First-principles data

PET-OMat-S (machine-learned potential) predicts that NaTiSSe (Pmm2) (biaxially strained by +2% in the (001) plane) has a volume per atom of 27.5 Å³ per atom.

DFT (PBEsol) predicts that GeSi₃ (P4̄m2) has a theoretical lowest direct bandgap of 0.521 eV.

PBE0@PBE predicts that GaAl₂P₃ (P3m1) (-2.4% biaxial strain parallel to (0001), zero out-of-plane strain) has a theoretical band gap Eg of 2.64 eV.

PBE+U gives EuAl₂Si₂ (P3̄m1) (+1.5% uniaxial strain parallel to [0001]) a largest single-site spin moment (m_max) of 6.825 μB.

DFT (PBEsol) gives GaBAl₄N₆ (Cm) an electron band mass of 0.33 m_e.

PET-OMat-S (machine-learned potential) gives Co3ZnN (Pm-3m) an arithmetic mean of the Voigt and Reuss shear moduli of 95.68 GPa, a polycrystalline Young's modulus (Hill) of 245.5 GPa, a C11 of 348.7 GPa, a C12 of 108.6 GPa, a C44 of 82.18 GPa and a Poisson's ratio νH in the Hill approximation of 0.283.

DFT (r2SCAN) predicts that In₄Ga₃PAs₆ (R3m) has a volume per atom of 25.6 Å³ per atom.

DFT (PBE) predicts that AgBiPBr (Pm) (at 1.5 GPa) has a lattice parameter a of 4.009 Å, a unit cell dimension b of 4.098 Å, a c lattice constant of 12.02 Å, a density of 7.287 g/cm³, an avg. NN distance rNN of 2.696 Å and a mean radius of the first coordination shell around the bromine site of 2.919 Å.

PBE+D3(BJ) predicts that Al₂B₂N₃As (P3m1) (same cell size and shape as Al₂B₂N₃P) has a density of electronic states g(E) within roughly 0.4 eV on either side of the Fermi level of 0.098 states/eV per atom.

SevenNet-l3i5 (machine-learned potential) predicts that In₃Na₅O₄ (P2) (remark: without LO-TO splitting) has an ω_max(Γ) of 558 1/cm.

optB88-vdW gives GaAsP₂S₆ (P2₁) a theoretical band gap Eg of 0.91 eV.

PET-OMAD-S (machine-learned potential) gives A15 Mo3Al (Pm-3n) (-2.4% biaxial strain in the (001) plane) a volume per atom of 14.3 Å³ per atom.